Calculated properties

A Hf atom (in C6H16HfN2; bonded to 2 N, and to 3 O of the surface) of reacted Hf(NEtMe)4 (split into C6H16HfN2 (on O and Si) and 2 × C3H8N (on Si)) on surface of dried amorphous SiO2, with exposed Si atoms under strain and 1.4 free OH per square nanometre (coverage 0.69 per nm²) was studied in r2SCAN+rVV10 (remark: one small patch, and a learned potential made the glass; the surface is metastable, as it has a lower form; other products may be lower), where its minimum bond distance r_min(Hf–N) equals 2.03 Å, its max. Hf-N bond distance equals 2.36 Å, its minimum Hf–O bond distance to the substrate equals 1.94 Å, its longest Hf–O bond length to the surface equals 2.05 Å and its vertical offset Δz from the highest non-H atom of the pre-adsorption surface equals 0.4 Å.